DFT results

crystal  symmetry  system  functional  result
orthorhombic Mn$_{5}$Co$_{6}$Ga  Cmmm  -  phonons alone in PBEsol, with the spins held in order, at 300 K  intrinsic (phonon-limited) resistivity ρ at 300 K 33.78 uOhm cm
TiV2C2  R-3m  spin-orbit: if heavy  phonons alone in r2SCAN, at 300 K  intrinsic (phonon-limited) resistivity ρ at 300 K 17.66 uOhm cm; electron λ$_{mfp}$ (300 K, r2SCAN, any SOC correction applied) 12.9 nm
inverse perovskite La$_{3}$InO  -  spin-orbit: if heavy  phonons alone in r2SCAN, at 300 K  intrinsic (phonon-limited) resistivity ρ at 300 K 25.65 uOhm cm; electron λ$_{mfp}$ (300 K, r2SCAN, any SOC correction applied) 7.8 nm
rhombohedral ScTaC  R$\bar{3}$m  spin-orbit: if heavy  the Boltzmann equation for a metal (on r2SCAN's electron-phonon coupling, with PBEsol's spin-orbit correction)  intrinsic (phonon-limited) resistivity ρ at 300 K 26.94 uOhm cm; minimum over directions of the phonon-limited resistivity ρ at 300 K (r2SCAN, with SOC correction if any) 18.99 uOhm cm; ρ$_{max}$/ρ$_{min}$ over directions (r2SCAN, SOC-corrected where applicable) 8.74; electron λ$_{mfp}$ (300 K, r2SCAN, any SOC correction applied) 7.6 nm; Drude relaxation time at 300 K (r2SCAN, with any spin-orbit correction) 16.2 fs; electrical resistivity of a square nanowire 8 nm wide at 300 K (r2SCAN, with any SOC correction) 31.2 uOhm cm
cubic MgTi$_{3}$N$_{4}$  Pm$\bar{3}$m  spin-orbit: if heavy  phonons alone in r2SCAN, at 300 K  intrinsic (phonon-limited) resistivity ρ at 300 K 20.44 uOhm cm; electron λ$_{mfp}$ (300 K, r2SCAN, any SOC correction applied) 5.6 nm
trigonal Ti$_{3}$Os$_{2}$Zn  P$\bar{3}$m1  spin-orbit: if heavy  the Boltzmann equation for a metal (on r2SCAN's electron-phonon coupling, with PBEsol's spin-orbit correction)  intrinsic (phonon-limited) resistivity ρ at 300 K 44.76 uOhm cm; minimum over directions of the phonon-limited resistivity ρ at 300 K (r2SCAN, with SOC correction if any) 42.76 uOhm cm; ρ$_{max}$/ρ$_{min}$ over directions (r2SCAN, SOC-corrected where applicable) 1.15; electron λ$_{mfp}$ (300 K, r2SCAN, any SOC correction applied) 8.4 nm; Drude relaxation time at 300 K (r2SCAN, with any spin-orbit correction) 21.6 fs; electrical resistivity of a square nanowire 8 nm wide at 300 K (r2SCAN, with any SOC correction) 81.3 uOhm cm
rhombohedral Sn$_{4}$SbTe$_{3}$  R$\bar{3}$m  spin-orbit: if heavy  the Boltzmann equation for a metal (on r2SCAN's electron-phonon coupling, with PBEsol's spin-orbit correction)  intrinsic (phonon-limited) resistivity ρ at 300 K 59.76 uOhm cm; minimum over directions of the phonon-limited resistivity ρ at 300 K (r2SCAN, with SOC correction if any) 58.61 uOhm cm; ρ$_{max}$/ρ$_{min}$ over directions (r2SCAN, SOC-corrected where applicable) 1.03; electron λ$_{mfp}$ (300 K, r2SCAN, any SOC correction applied) 4.6 nm; Drude relaxation time at 300 K (r2SCAN, with any spin-orbit correction) 5.2 fs; electrical resistivity of a square nanowire 8 nm wide at 300 K (r2SCAN, with any SOC correction) 89.8 uOhm cm